Formula & Symmetry & System & Method & Average volume per atom [Å³ per atom] \\
\hline
monoclinic FrRbK2Cl4 & P2/m, monoclinic & - & DFT-r2SCAN & 35.8 \\
orthorhombic HfZr3Ti4Ge4 & Amm2, orthorhombic & -2.4% biaxial strain in the (010) plane & DFT-r2SCAN & 17.4 \\
orthorhombic HfW3O8 & C222, orthorhombic & - & DFT-PBEsol & 11.2 \\
famatinite-type In3GaAs4 & I-42m & +1.5% uniaxial strain along [001] & DFT-PBEsol & 26.9 \\